Simulation summary

Formula, Space group, System, Functional, Remark, ΔE_sub [eV]
GaAl2N3, P3m1, "Sn substituting for Al (site 2 of 2), 1 in 8", GGA-PBEsol, -, 5.0
hexagonal MoN, P63/mmc, "point defect Sn_Mo (site 1 of 2), substituted fraction x = 1/16", GGA-PBE, doubtful: it includes the strain energy of another functional's geometry, 4.1
W2AlGaB2, C2, "Ge substituting for Al, 1 in 5", r2SCAN+SOC, doubtful: it includes the strain energy of another functional's geometry, 1.4
Ge9Si, Cm, "Ga substituting for Ge (site 3 of 9), 1 in 27", revPBE, doubtful: it includes the strain energy of another functional's geometry, 0.1
Ga3NAs2, P3m1, "Se substituting for As (site 1 of 2), 1 in 8", PET-OMat-S (machine-learned potential), -, -0.4
rhombohedral GaScY2N4, R-3m, "point defect Al_Y, substituted fraction x = 1/8", LDA, doubtful: it includes the strain energy of another functional's geometry, 1.7
HfSiC2, R3m, "Al substituting for Si, 1 in 7", r²SCAN, doubtful: it includes the strain energy of another functional's geometry, 0.7
InSbSTe2, R3m, "P substituting for Te (next to 3 Sb), 1 in 14", rVV10, -, 0.7
rhombohedral GeSi9, R3m, "point defect P_Si (site 9 of 9), substituted fraction x = 1/36", LDA, -, 0.1
NbCu, P63/mmc, "Ta substituting for Nb, 1 in 16", PET-MAD-S 1.6 (machine-learned potential), doubtful: it relaxed to a cell whose proportions differ from the given one's by over 8%, 0.0
trigonal Ga4Se3S, P3m1, "point defect As_S, substituted fraction x = 1/4", MACE-MPA-0+D3(BJ) (machine-learned potential), -, 1.5
rhombohedral Al2InScS6, R3, "point defect Hg_Al (site 1 of 2), substituted fraction x = 1/8", LDA, doubtful: it includes the strain energy of another functional's geometry, 3.8
SiGe, P1, "Mg substituting for Si (site 3 of 4), 1 in 16", LAK, doubtful: it includes the strain energy of another functional's geometry, 1.9
C15 W2Hf, -, "point defect Na_Hf, substituted fraction x = 1/8", PET-OMat-S (machine-learned potential), -, 4.4
hexagonal MoTaSe4, P-6m2, "point defect Bi_Mo, substituted fraction x = 1/4", PET-OMat-S (machine-learned potential), doubtful: it includes the strain energy of another functional's geometry, 4.1
orthorhombic PbCdTi2, Pmmm, "point defect Al_Cd, substituted fraction x = 1/8", GGA-PBE, -, -0.5